Calculations on a substitutional nitrogen impurity (N_O) in amorphous Ga2O3 (at an O site originally bonded to Ga at 1.82 Å, Ga at 1.87 Å, Ga at 2.16 Å) with HISS (remark: a learned potential made the glass; not checked against measurements, and a related check on crystals missed; a single hole may be bound too weakly; one site in one model) yield a transition level below conduction band (+1/0) of 1.92 eV, a transition level below conduction band (0/-1) of 2.00 eV, a transition level above valence band (+1/0) of 2.56 eV and a transition level above valence band (0/-1) of 2.48 eV. With transition-state theory on HSE06-D3(BJ)//r2SCAN+rVV10, we obtain for the reaction O-H* + Mo(cht)(CO)3 → O-Mo(CO)3(cht·H)* (Mo(cht)(CO)3 = tricarbonyl(cycloheptatriene)molybdenum) on a-MoO3 with 4.1 OH/nm² (Mo native oxide model) (1.46 nm² cell, gas at 10 Pa) (remark: r2SCAN+rVV10 missed its lab check on sticking probabilities; an electron probably moves on adsorption; its electronic state is in doubt; one patch of a glass that a learned potential made; with estimated vibrations) a log10 of the net rate per site in s⁻¹, ignoring competing reactions (150 °C) of -16.3, a log10 of the net rate per site in s⁻¹, ignoring competing reactions (250 °C) of -13.6, a log10 of the net rate per site in s⁻¹, ignoring competing reactions (350 °C) of -11.8 and a log10 of the net rate per site in s⁻¹, ignoring competing reactions (450 °C) of -10.5. Calculations on [Cu(C5H7O2)(H2O)] in aqueous solution (distorted T-shaped, singlet, ligand bound by 2 carbonyl O; ligand, in any protonation state: acetylacetonate) with ωB97M-V/SMD//B3LYP-D4 with no outer waters yield a lowest Wiberg bond order from Cu to the ligand's carbonyl O of 0.10, a highest Wiberg bond order from Cu to the ligand's carbonyl O of 0.20 and a Wiberg bond order from Cu to water of 0.16. Calculations on Ta36Si54N10 in amorphous form (melt-quenched, atoms at rest) with r2SCAN + Kubo-Greenwood on PBEsol geometries (remark: this method missed its lab check on glasses; such Si-rich glasses come out far too low; a learned potential made the glass) yield a residual resistivity of 191 μΩ cm.